We ran revPBE on zinc-blende GaSb (F-43m) (+0.8% biaxial strain in the (110) plane) and found that its energy difference ΔE with respect to the unstrained lattice is 0.825 meV per atom.
When Li2O (Fm-3m, cubic) (-1% (111) biaxial strain) is calculated with PBE+D3(BJ), the energy difference ΔE with respect to the unstrained lattice is 0.998 meV per atom and the mean in-plane stress (negative in compression) is -2.124 GPa.
When InGa2AlSb4 (R3m, rhombohedral) (+2% (11-20) biaxial strain) is calculated with PBE+D3, the energy difference ΔE with respect to the unstrained lattice is 7.508 meV per atom and the mean in-plane stress (negative in compression) is 1.851 GPa.
When CoCrO4 (Pnma, orthorhombic) ([001]–[100] shear strain: +4.5%) is calculated with PET-OMat-S (machine-learned potential), the energy difference ΔE with respect to the unstrained lattice is 2.319 meV per atom and the shearing stress (τ) is 1.266 GPa.